DFT results

In<sub>3</sub>GaAlSb<sub>5</sub> (Imm2) by MACE-MPA-0+D3(BJ) (machine-learned potential) (remark: without LO-TO splitting) => highest-frequency Γ mode without LO–TO splitting 294 cm⁻¹
TiCo<sub>2</sub>Al<sub>2</sub> (I4mm) by PET-OMat-S (machine-learned potential) (remark: without LO-TO splitting) => highest-frequency Γ mode without LO–TO splitting 350 cm⁻¹
ordered TaW<sub>4.5</sub>Mo<sub>0.5</sub> (P-3m1) by PBEsol (remark: without LO-TO splitting) => highest-frequency Γ mode without LO–TO splitting 236 cm⁻¹
double perovskite MgLa<sub>2</sub>PtO<sub>6</sub> by MACE-MPA-0 (machine-learned potential) (remark: without LO-TO splitting) => highest-frequency Γ mode without LO–TO splitting 604 cm⁻¹
CuGeNO (Pmc2<sub>1</sub>) by PBEsol (remark: without LO-TO splitting) => highest-frequency Γ mode without LO–TO splitting 876 cm⁻¹
AgCu<sub>2</sub>Al<sub>4</sub> (R-3m) by EAM (force field) (remark: without LO-TO splitting) => highest-frequency Γ mode without LO–TO splitting 298 cm⁻¹
Co2ZnAl3 (P4/mmm) by SevenNet-0 (machine-learned potential) (remark: doubtful: it relaxed to a cell whose proportions differ from the given one's by over 8%; without LO-TO splitting) => highest-frequency Γ mode without LO–TO splitting 344 cm⁻¹
Mg<sub>3</sub>BN<sub>3</sub> (P4/mmm) by PBEsol (remark: without LO-TO splitting) => highest-frequency Γ mode without LO–TO splitting 1740 cm⁻¹
double perovskite Sr<sub>2</sub>IrCuO<sub>6</sub> by PBEsol (remark: not the ground state; without LO-TO splitting) => highest-frequency Γ mode without LO–TO splitting 658 cm⁻¹
Cr<sub>4</sub>AlTe<sub>8</sub> (F-43m) by MACE-MPA-0 (machine-learned potential) (remark: without LO-TO splitting) => highest-frequency Γ mode without LO–TO splitting 264 cm⁻¹
BaAuSn (P6<sub>3</sub>/mmc) by PBEsol (remark: without LO-TO splitting) => highest-frequency Γ mode without LO–TO splitting 158 cm⁻¹
Sr2Pd2Zn3 (C2/m) by MACE-MPA-0 (machine-learned potential) (remark: without LO-TO splitting) => highest-frequency Γ mode without LO–TO splitting 172 cm⁻¹
AgCuAl2Te4 (I-42m) by MACE-MPA-0 (machine-learned potential) (remark: without LO-TO splitting) => highest-frequency Γ mode without LO–TO splitting 295 cm⁻¹
Ca<sub>2</sub>VO<sub>4</sub> (Pbam) by PET-OMat-S (machine-learned potential) (remark: without LO-TO splitting) => highest-frequency Γ mode without LO–TO splitting 682 cm⁻¹
PuAl<sub>4</sub> (Imma) by PET-OMat-S (machine-learned potential) (remark: not the ground state; without LO-TO splitting) => highest-frequency Γ mode without LO–TO splitting 361 cm⁻¹
ordered PbSe<sub>0.8</sub>Te<sub>0.2</sub> (Immm) by PBEsol (remark: without LO-TO splitting) => highest-frequency Γ mode without LO–TO splitting 141 cm⁻¹
Fe2Pt2Pd5 (C2/m) by EAM (force field) (remark: without LO-TO splitting) => highest-frequency Γ mode without LO–TO splitting 222 cm⁻¹
ScNi2Ge2 (I4/mmm) by PBEsol (remark: without LO-TO splitting) => highest-frequency Γ mode without LO–TO splitting 286 cm⁻¹
Pt4Ni5 (I4/mmm) by SevenNet-0 (machine-learned potential) (remark: without LO-TO splitting) => highest-frequency Γ mode without LO–TO splitting 256 cm⁻¹
Ta<sub>2</sub>VMo<sub>3</sub> (P4/mmm) by PET-MAD-S 1.6 (machine-learned potential) (remark: without LO-TO splitting) => highest-frequency Γ mode without LO–TO splitting 252 cm⁻¹
GaAl<sub>2</sub>AsSb<sub>2</sub> (I-4m2) by PBEsol (remark: without LO-TO splitting) => highest-frequency Γ mode without LO–TO splitting 344 cm⁻¹
Sn<sub>2</sub>Ge<sub>3</sub>SeTe<sub>4</sub> (Imm2) by PET-OMat-S (machine-learned potential) (remark: without LO-TO splitting) => highest-frequency Γ mode without LO–TO splitting 168 cm⁻¹
CsRbCd<sub>2</sub>P<sub>2</sub> (P-3m1) by PET-MAD-S 1.6 (machine-learned potential) (remark: without LO-TO splitting) => highest-frequency Γ mode without LO–TO splitting 258 cm⁻¹
LaZn<sub>3</sub>Al (I4mm) by SevenNet-l3i5 (machine-learned potential) (remark: without LO-TO splitting) => highest-frequency Γ mode without LO–TO splitting 263 cm⁻¹